First-principles data

* BeGeAs2 [I-42d]: r2SCAN meta-GGA formation energy -0.25 eV per atom
* Ti2TaCo3 [Imma]: DFT (PBEsol) formation energy -0.35 eV per atom
* Bi₂Si₂O₇ [C2/m, no. 12]: r2SCAN meta-GGA formation energy -2.28 eV per atom
* ZrTiCuAu₃ [Imm2, no. 44]: r2SCAN meta-GGA formation energy -0.46 eV per atom
* SnCSi₈ [Cm, no. 8]: WC (remark: doubtful: it includes the strain energy of another functional's geometry) formation energy 0.17 eV per atom
* Cu₆InO₈ [Fm-3m, no. 225]: HSE06 hybrid DFT formation energy -0.60 eV per atom
* Y₃Pt₂Ni [P4/mmm, no. 123]: HSE06 hybrid DFT (remark: doubtful: it includes the strain energy of another functional's geometry) formation energy -1.01 eV per atom
* Ba₂SrRuSb₂O₆ [P-3m1, no. 164]: SCAN (remark: doubtful: it includes the strain energy of another functional's geometry) formation energy -1.92 eV per atom
* Ti₂Si [I4/mcm, no. 140]: DFT (PBEsol) formation energy -0.74 eV per atom
* Hf₂ZrTaS₈ [C2/m, no. 12]: HSE06+D3(BJ) (remark: doubtful: it includes the strain energy of another functional's geometry) formation energy -1.67 eV per atom
* Cs₄Ca₄AsPSb₂ [I4mm, no. 107]: r2SCAN meta-GGA formation energy -1.01 eV per atom
* Mn₂Fe₃Co₂ [C2/m, no. 12]: DFT (PBEsol) formation energy 0.07 eV per atom
* V₂WMo₂ [R-3m, no. 166]: PET-OMAD-S (machine-learned potential) formation energy -0.11 eV per atom
* Ag₄In₄Te₃Se₅ [P1, no. 1]: r2SCAN meta-GGA formation energy -0.46 eV per atom
* V₂MoO₆ [P4₂/mnm, no. 136]: r2SCAN meta-GGA formation energy -2.39 eV per atom
* Sc6Ru4Ir [Imm2]: DFT (PBEsol) formation energy -0.54 eV per atom